- Cmcm YBO3 (100) on an I-42d CuAlS2 (110) substrate: r2SCAN+rVV10 interface separation energy 1.21 J/m^2, shortest film–substrate distance 1.78 Å, potential step due to the interface dipole -2.48 eV
- I41/amd TiO2 (101) on a Pnma SrCO3 (001) substrate: r2SCAN+rVV10 interface separation energy 0.787 J/m^2, shortest film–substrate distance 2.06 Å, potential step due to the interface dipole 2.10 eV
- P63/mcm Ti5Si3 (10-10) on a F-43m TiPtSn (110) substrate: r2SCAN+rVV10 (remark: this method failed a lab check: work of separation) interface separation energy 3.55 J/m^2
- Pm-3m ScPt (110) on a Pm-3m HfRu (110) substrate: r2SCAN+rVV10 interface separation energy 4.04 J/m^2, shortest film–substrate distance 2.76 Å, work function of ScPt minus that of HfRu -0.794 eV
- Imma SiB3 (100) on a F-43m LiAlGe (110) substrate, lattice match 2: r2SCAN+rVV10 interface separation energy 2.50 J/m^2, shortest film–substrate distance 2.22 Å, potential step due to the interface dipole 0.701 eV
- Fm-3m LaSe (100) on an Im-3m Fe (100) substrate, lattice match 2: r2SCAN+rVV10 interface separation energy 1.63 J/m^2, shortest film–substrate distance 2.31 Å, work function of LaSe minus that of Fe -1.62 eV
- P-4m2 AlInP2 (100) [zincblende (110)] on a Cc Cu2GeSe3 (010) substrate: r2SCAN+rVV10 interface separation energy 1.73 J/m^2, shortest film–substrate distance 2.22 Å, potential step due to the interface dipole -0.259 eV
- I4/mmm NbPd3 (101) on an I4/mcm Hf2Si (211) substrate: r2SCAN+rVV10 interface separation energy 4.26 J/m^2, shortest film–substrate distance 2.37 Å, work function of NbPd3 minus that of Hf2Si 0.355 eV